First-principles data

r2SCAN predicts that In2 Pt3 (P6₃/mmc, No. 194) has a Fermi-level DOS including spin-orbit effects of 0.16 per eV per atom. r2SCAN gives Au1 Pd1 Se4 (C2/m, No. 12) a Fermi-level DOS including spin-orbit effects of 0.35 per eV per atom. r2SCAN predicts that La12 Sn1 Zn5 (Immm, No. 71) has a Fermi-level DOS including spin-orbit effects of 1.01 per eV per atom. r2SCAN predicts that Mg3Au5 (P4/mmm) has a Fermi-level DOS including spin-orbit effects of 0.28 per eV per atom. r2SCAN gives Mn2Pd4InSb (R-3m) a Fermi-level DOS including spin-orbit effects of 0.37 per eV per atom. r2SCAN gives In1 Pt9 Zr2 (P4/mmm, No. 123) a Fermi-level DOS including spin-orbit effects of 0.36 per eV per atom. r2SCAN gives Pt5 Si1 Sn1 (P4/mmm, No. 123) a Fermi-level DOS including spin-orbit effects of 0.14 per eV per atom. r2SCAN predicts that Ni1 O12 Os3 Rb2 (C2, No. 5) has a Fermi-level DOS including spin-orbit effects of 0.23 per eV per atom and a cohesion energy calculated with SO coupling of 4.84 eV atom⁻¹. r2SCAN predicts that TaNi3S4 (P-43m) has a Fermi-level DOS including spin-orbit effects of 0.33 per eV per atom and a cohesion energy calculated with SO coupling of 4.75 eV atom⁻¹. r2SCAN gives Au5 La4 Y1 (P4/mmm, No. 123) a Fermi-level DOS including spin-orbit effects of 0.69 per eV per atom. r2SCAN predicts that Al1 Au3 Ba4 (Pmm2, No. 25) has a Fermi-level DOS including spin-orbit effects of 0.65 per eV per atom. r2SCAN predicts that Ga1 Rh2 Sn1 (P4/mmm, No. 123) has a Fermi-level DOS including spin-orbit effects of 0.35 per eV per atom. r2SCAN predicts that Hf5 Zn6 Zr1 (Immm, No. 71) has a Fermi-level DOS including spin-orbit effects of 0.22 per eV per atom and a cohesion energy calculated with SO coupling of 3.96 eV atom⁻¹. r2SCAN predicts that Co9 Ta2 V1 (P4/mmm, No. 123) has a Fermi-level DOS including spin-orbit effects of 0.56 per eV per atom and a cohesion energy calculated with SO coupling of 5.18 eV atom⁻¹. r2SCAN predicts that Pd1 Pt1 Rh1 Ti1 (Pmmm, No. 47) has a Fermi-level DOS including spin-orbit effects of 0.80 per eV per atom. r2SCAN gives Ir1 Si64 (P4̄3m, No. 215) a Fermi-level DOS including spin-orbit effects of 0.13 per eV per atom and a cohesion energy calculated with SO coupling of 4.64 eV atom⁻¹. r2SCAN+rVV10 predicts that Cs2 In1 Mg1 Sb2 (Ibam, No. 72) has a Fermi-level DOS including spin-orbit effects of 0.13 per eV per atom. r2SCAN predicts that Hf3 Pt4 (R3̄, No. 148) has a Fermi-level DOS including spin-orbit effects of 0.51 per eV per atom and a cohesion energy calculated with SO coupling of 6.68 eV atom⁻¹. r2SCAN predicts that Sn2 Ta1 Ti5 (I4/mmm, No. 139) has a Fermi-level DOS including spin-orbit effects of 0.75 per eV per atom. r2SCAN predicts that Al3 Co1 Hf3 Pd2 (P6̄2m, No. 189) has a Fermi-level DOS including spin-orbit effects of 0.61 per eV per atom. r2SCAN gives Cu1 Pd2 Sb1 (Fm3̄m, No. 225) a Fermi-level DOS including spin-orbit effects of 0.52 per eV per atom. r2SCAN gives Ti2WFe (P4/mmm) a Fermi-level DOS including spin-orbit effects of 1.06 per eV per atom and a cohesion energy calculated with SO coupling of 5.39 eV atom⁻¹. r2SCAN gives La1 Ru3 Ta2 (P4/mmm, No. 123) a Fermi-level DOS including spin-orbit effects of 0.63 per eV per atom and a cohesion energy calculated with SO coupling of 6.58 eV atom⁻¹. r2SCAN gives Au4 La1 Pd1 (F4̄3m, No. 216) a Fermi-level DOS including spin-orbit effects of 0.56 per eV per atom. r2SCAN predicts that Li4Au2InAl (P-4m2) has a Fermi-level DOS including spin-orbit effects of 0.29 per eV per atom. r2SCAN gives Ir1 Mg8 Pt2 (C2/m, No. 12) a Fermi-level DOS including spin-orbit effects of 0.35 per eV per atom and a cohesion energy calculated with SO coupling of 3.27 eV atom⁻¹. r2SCAN predicts that Hf2Cr3Ir (P63/mmc) has a Fermi-level DOS including spin-orbit effects of 0.70 per eV per atom and a cohesion energy calculated with SO coupling of 5.13 eV atom⁻¹. r2SCAN+rVV10 gives tantalum(IV) telluride (Fmm2, No. 42) a Fermi-level DOS including spin-orbit effects of 0.30 per eV per atom. r2SCAN+rVV10 predicts that Cu1 Rb1 S2 Te1 Zr1 (Cmcm, No. 63) has a Fermi-level DOS including spin-orbit effects of 0.06 per eV per atom. r2SCAN gives Mn4 Nb1 Pt15 (P4/mmm, No. 123) a Fermi-level DOS including spin-orbit effects of 0.67 per eV per atom and a cohesion energy calculated with SO coupling of 5.37 eV atom⁻¹. r2SCAN gives Bi3 Ga3 La10 (P6̄2m, No. 189) a Fermi-level DOS including spin-orbit effects of 0.87 per eV per atom. r2SCAN predicts that Co3 Ir3 Nb2 (Amm2, No. 38) has a Fermi-level DOS including spin-orbit effects of 0.59 per eV per atom and a cohesion energy calculated with SO coupling of 6.08 eV atom⁻¹.